Compound; Symmetry; Functional; Root-mean-square displacement of Te along one axis at 298 K by r2SCAN with dispersion forces [Å]
NiAs-type scandium monotelluride; -; r2SCAN+rVV10, harmonic; 0.086
Nd5AlTe4; I4/m; r2SCAN+rVV10, harmonic; 0.0949